crystal  symmetry  system  lab value  method  smallest direct quasiparticle gap from G0W0 on top of r2SCAN [eV]  Eg,dir − Eg (G0W0 on r2SCAN) [eV]
8H-SiC  P6₃mc, hexagonal  start: r²SCAN  SiC (3C, F-43m): smallest direct gap = 6.0 eV (298 K)  G0W0@r2SCAN  4.21  1.19